1. Ba2Sr2AgAuO4F2 in Cm, SL with (m, n) = (2, 2): DFT-HSE06 mean distance from Ba to its 3 nearest neighbours 2.514 Å, mean distance from Sr to its 3 nearest neighbours 2.381 Å